[LDA] CoRuV2Ge2 [Pmn2_1], (100) surface plane, 3.8 Å film: computed energy band gap = 0.0 eV
[PBEsol] MgF2 [Pa-3], (001) surface, 4.9 Å film: IP = 8.3 eV